compound & space group & system & theory & remark & result \\
\hline
ScTaB₂ & Pmn2₁, No. 31 & -0.75% uniaxial strain along [010] & PBEsol & - & lattice parameter a 3.139 Å; b lattice parameter 6.383 Å; c-axis lattice parameter 4.712 Å; crystallographic density Dx 8.707 g/cm3; average nearest-neighbour interatomic distance 2.139 Å; minimum distance from Ta to its nearest neighbors 2.375 Å \\
TaNb₅N₆ & R32, No. 155 & at 9 GPa & PBE & - & mean atomic volume 10.6 Å3/atom \\
LaCeBr₆ & P6̄, No. 174 & -1.5% uniaxial strain along [0001] & PBE+D3 & - & magnetization M 0.12 μ_B/atom \\
CoPtPdNi & Pmmm & - & PBE & - & mean atomic volume 13.4 Å3/atom \\
Zr₅Al₂C₃ & R3̄m, No. 166 & +0.8% biaxial strain in the (11-20) plane & PET-MAD-S 1.6 (machine-learned potential) & - & mean atomic volume 16.8 Å3/atom \\
ordered In₀.₅Ga₀.₅S & - & freestanding sheet, -2% biaxial strain in its plane & PBE & - & average nearest-neighbour interatomic distance 2.443 Å; thickness between the outermost atoms 5.022 Å; minimum distance from S to its nearest neighbors 2.389 Å; distance from S to its farthest first-shell neighbor 2.498 Å \\
Ni₂Al₅ & P6₃/mmc, No. 194 & - & SevenNet-l3i5 (machine-learned potential) & - & ΔEf -0.45 eV atom⁻¹ \\
ordered WS₀.₅Se₁.₅ & P3m1, No. 156 & -1% uniaxial strain along [1-100] & GFN1-xTB (tight binding) & doubtful & electron band mass 0.59 m0 \\